DFT results

- K2NiF4-type Rb2MgF4 (I4/mmm): r2SCAN+rVV10 bulk modulus B0 52 GPa
- CaTiAs2 (R-3m): DFT-r2SCAN bulk modulus B0 78 GPa
- B2 RhGa: r2SCAN+rVV10 bulk modulus B0 218 GPa
- Mg4V2O9 (P-3c1): r2SCAN+U bulk modulus B0 169 GPa
- InRuO4 (P21/c): r2SCAN+rVV10 bulk modulus B0 204 GPa
- Ta2MnAl3 (P63/mmc): r2SCAN+rVV10 bulk modulus B0 164 GPa
- Y31ZrAg32 (Im-3m): DFT-r2SCAN bulk modulus B0 73 GPa
- Zn4P6ON12 (I-43m): r2SCAN+rVV10 bulk modulus B0 173 GPa